Calculated properties

1. cubic In4As3P (space group P-43m, #215), Sn_In center, at the allowed chemical potentials that minimize its formation energy: r²SCAN+rVV10 with HSE06 band edges formation energy with Fermi level at valence band top (charge +1) -0.53 eV, formation energy with Fermi level at valence band top (charge 0) 0.12 eV
2. monoclinic Na2SeO3 (space group P21/c, #14), Na vacancy (v_Na) diffusion, ion charge: 1, path: the easiest: HSE06 on a learned potential's paths migration barrier 0.46 eV
3. (10-1) monoclinic BiAg5O4 surface (space group P21/c, #14), a half-occupied layer of Ag termination above O, O, Ag2Bi, Ag2O4, Ag2Bi, O, O and 4 Ag, from the bulk band edges: r²SCAN ionization energy 5.04 eV
4. beta-Ga2O3 (space group C2/m), S on O's site next to interstitial Ga: HSE (remark: S_O–Ga_i(+5) may not be converged) net spin moment (charge +5) 0 μB
5. FeOCl-type TiNI, H_i center, chemical potentials set by the host's decomposition products: r²SCAN+rVV10 with HSE06 band edges formation energy with Fermi level in mid gap 0.45 eV
6. tetragonal In6Ba11O3 (space group I4/mcm, #140), neutral v_Ba center, 16i site at (0.13, 0.13, 0.25), Ba-rich conditions: r²SCAN defect formation energy 1.47 eV
7. (100) orthorhombic Nb2Si surface (space group Pnma, #62), a half-occupied layer of Si termination above Nb: r²SCAN tensile surface stress averaged over directions 3.6 N/m
8. hexagonal Ca10O25P6 (space group P-6, #174): r²SCAN nearest neighbours (P–O) 1.53 Å, nearest neighbours (Ca–O) 2.16 Å
9. tetragonal VZnAgO4 (space group I-4, #82), Zn_Ag center: r²SCAN with HSE06 band edges (remark: further charges may be stable) unpaired electrons (charge +1) 0.00, unpaired electrons (charge 0) 1
10. (001) orthorhombic InMgBr3 surface (space group Pnma, #62), Br termination above In: r²SCAN+rVV10 theoretical gap at face 2.06 eV
11. (111) monoclinic MnNiBi2O6 surface (space group C2/c, #15), O (out of Bi2O2) termination above Bi2O (out of Bi2O2) and O: r²SCAN+U surface energy 0.85 J/m2
12. low quartz (SiO2), Al_Si center: r²SCAN with HSE06 band edges (remark: further charges may be stable) zero phonon line (electron capture at charge 0) 5.23 eV, relaxation energy (electron capture at charge 0) 1.41 eV, mean phonon energy (electron capture at charge 0) 90 meV, lower bound on the Huang Rhys factor (electron capture at charge 0) 15.7, classical barrier to nonradiative capture (electron capture at charge 0) 2.57 eV, emission peak if radiative (electron capture at charge 0) 3.81 eV
13. (001) tetragonal CdMg4S5 surface (space group I-4m2, #119), a half-occupied layer of Cd termination above S: r²SCAN outer atoms move out from slab middle (Cd) -1.15 Å
14. monoclinic Ca2Ge3O8 (space group C2/m, #12), Al_Ge center, Wyckoff position 4h (0, 0.26, 0.5): r²SCAN with HSE06 band edges (remark: further charges may be stable) zero phonon line (electron capture at charge 0) 3.44 eV, relaxation energy (electron capture at charge 0) 1.24 eV, mean phonon energy (electron capture at charge 0) 61 meV, lower bound on the Huang Rhys factor (electron capture at charge 0) 20.4, classical barrier to nonradiative capture (electron capture at charge 0) 0.98 eV, emission peak if radiative (electron capture at charge 0) 2.20 eV
15. (111) cubic InMn3C surface (space group Pm-3m, #221), a half-occupied layer of C termination above Mn3In: r²SCAN tensile surface stress averaged over directions 1.1 N/m
16. (110) tetragonal Al8Mn4Pr surface (space group I4/mmm, #139), a half-occupied layer of PrMn2 termination above 2 Al: r²SCAN surface energy 1.70 J/m2
17. Ba2Ti4O9F2 (space group C2/m), Nb on Ti's site, site 4i at 0.12 0 0.55: HSE transition level above valence band (+1/0) 3.76 eV, transition level below conduction band (+1/0) 0.35 eV
18. luzonite Ga3AlAs4 (space group P-43m), As on Al's site: DD-RSH-CAM zero phonon line (hole capture at charge 0) 1.11 eV, relaxation energy (hole capture at charge 0) 0.14 eV, mean phonon energy (hole capture at charge 0) 25 meV, lower bound on the Huang Rhys factor (hole capture at charge 0) 5.9, classical barrier to nonradiative capture (hole capture at charge 0) 1.63 eV, emission peak if radiative (hole capture at charge 0) 0.97 eV
19. (0001) ferroelectric Al2BaO4 surface, 4 Al termination above 3 O, from the bulk band edges: HSE ionization energy 7.38 eV
20. (010) double perovskite Ca3TeO6 surface, O termination above O and CaO: r²SCAN outer atoms move out from slab middle (O) -0.38 Å
21. (10-10) hexagonal AgF surface (space group P63/mmc, #194), Ag termination above 2 F: r²SCAN work function 5.33 eV
22. orthorhombic Cu2SrGeSe4 (space group Ama2, #40), hole trapped by its own lattice distortion: r²SCAN (remark: no self-trapped carrier was found) trapping energy 0.00 eV
23. (10-1) monoclinic CrFeY2O6 surface (space group P21/c, #14), 2 O termination above O, from the bulk band edges: HSE ionization energy 6.03 eV
24. La2Zn6Ge3 (space group P-62m), (0001) surface, ending in La2Zn3 over Zn3Ge3: r²SCAN work function 3.30 eV